Calculated properties

formula & symmetry & functional & result \\
\hline
Na5HgF8 & I-4 & r2SCAN shifted to the HSE06 gap & refractive index at long wavelengths 1.74; electronic permittivity 3.01; refractive index at 589 nm 1.06; birefringence at long wavelengths 0.283; birefringence at 589 nm 0.027; onset of direct absorption at 1 per μm 1.76 eV \\
CaAu6Zn & P4/mmm & r2SCAN & electrons per atom (filled shells, Au 5d) 9.8; band centre from the Fermi level (filled shells, Au 5d) -4.61 eV; electrons per atom (filled shells, Zn 3d) 10; band centre from the Fermi level (filled shells, Zn 3d) -7.71 eV \\